Computed values

| formula | symmetry | theory | theoretical difference between the direct and fundamental band gaps (GLLB-SC) [eV] |
|---|---|---|---|
| MgHgCd2Se4 | I-42m | GLLB-SC | 0.00 |